DFT results

Within optB88-vdW, the (0 1 0) face of pyrite palladium diselenide (film 6.0 angstroms in thickness) (remark: doubtful: it includes the strain energy of another functional's geometry) is found to have a surface energy γ of 0.3 J m-2.

Within r²SCAN, the (1 0 0) face of Fe5Ga in Cmmm (film 3.9 angstroms in thickness) is found to have a surface energy γ of 2.2 J m-2.

The (1 0 0) face of MgMo2Si2 in P4/mbm (film 9.9 angstroms in thickness) was studied in rev-vdW-DF2 (remark: doubtful: it includes the strain energy of another functional's geometry), where its surface energy γ equals 2.5 J m-2.

Within HSE06, the (0 0 1) face of Pt2Pd8Sn in C2/m (film 5.9 angstroms in thickness) (remark: doubtful: it includes the strain energy of another functional's geometry) is found to have a surface energy γ of 1.8 J m-2.